Calculated properties

PBE+D3(BJ) predicts that Br6Cl6KRb3Se2 (space group No. 160) has a V/N of 30.1 Å^3/atom.
r2SCAN meta-GGA gives a Nb-for-Zr substitution in zirconium diselenide (space group No. 14) (25% Nb doping) a lattice parameter a of 6.429 Å, a b of 6.647 Å, a c of 6.689 Å, an average distance from the dopant site to its 7 nearest neighbors of 2.698 Å and a per-atom volume change ΔV/V0 of -1.333 %.
DFT (PBE) gives a ferroelectric lithium niobate(11-20) slab (7.7 Å thick) an ionisation energy of 7.01 eV.
r2SCAN meta-GGA predicts that Sn substituting for Tl in BaMg2Tl (space group Fm-3m) (1 in 8) has a lattice parameter a of 7.703 Å, an average distance from the dopant site to its 8 nearest neighbors of 3.364 Å and a per-atom volume change ΔV/V0 of -0.433 %.
PBE+D3(BJ) gives a 2D sheet of GeS2Se2Sn (space group No. 6) (thickness of 3 layers) (remark: doubtful) an ionisation energy of 5.49 eV.
HSE06@PBE predicts that a sheet of Sb2Te3 has a CBM depth below vacuum of 3.85 eV.
DFT-LDA gives the (11-20) surface of Al2CS (space group P3m1) (3.5 Å film) an ionisation energy of 5.49 eV.
Stillinger-Weber (force field) gives HgZnSeS (space group R3m) a V/N of 23.8 Å^3/atom.
DFT (PBEsol) gives CdO2Zn (space group No. 156) a lattice parameter a of 3.369 Å, a c of 5.615 Å, a calculated density of 6.311 g/cm3, an average nearest-neighbor distance of 2.013 Å and a mean nearest-neighbour (NN) distance of cadmium for a coordination number of 4 of 2.160 Å.
DFT-LDA gives neutral antisite Al on the Sc sublattice in AlN3Sc2 (space group No. 71) (pure-element reservoirs, 30-atom supercell) (remark: doubtful: it includes the strain energy of another functional's geometry) a formation enthalpy of 2.14 eV.
revPBE+D3(BJ) gives a cesium tin(IV) iodide(111) slab (space group No. 225) (13.9 Å thick) a surface energy of 0.19 J m-2.
HSE06 hybrid DFT gives N substituting for O (site 3 of 3) in TiSi2O6 (space group C2) (1 in 24) a computed energy separation between the highest filled and lowest empty states of 2.481 eV, a total spin moment ms of the cell of 1 Bohr magnetons and a maximum site-projected spin moment of 0.549 Bohr magnetons.
WC predicts that a C2TaTi(11-20) slab (space group No. 166) (6.2 Å thick) (remark: doubtful: it includes the strain energy of another functional's geometry) has a surface energy of 3.98 J m-2.
DFT (PBEsol) gives cubic perovskite cesium calcium chloride an average ε∞ of 2.747, an orientationally averaged refractive index in the long-wavelength limit of 1.657 and an extraordinary minus ordinary refractive index of 0.000. When it is measured, the refractive index is 1.603 (at 589 nm).
PET-OMat-S (machine-learned potential) predicts that As4Ni8TiZr (space group No. 65) has a polycrystalline shear modulus in the Voigt-Reuss-Hill approximation of 60.19 GPa, an E_VRH of 161.5 GPa, a frequency of the highest optical mode at Γ in the computed cell of 309.2 1/cm, a ZrNi4As2–TiNi4As2 mixing energy (P42/mnm endmembers as reference) of -2.114 meV atom⁻¹, an isotropic Poisson ratio (VRH) of 0.342 and a longitudinal wave velocity of the polycrystalline aggregate of 5.526 km s⁻¹.
HSE06@PBE gives a Cd-for-Mg substitution in calcite-type magnesium carbonate (on 1 of 8 sublattice sites) a computed largest energy gap near the Fermi level of 6.807 eV and a computed energy separation between the highest filled and lowest empty states of 6.807 eV.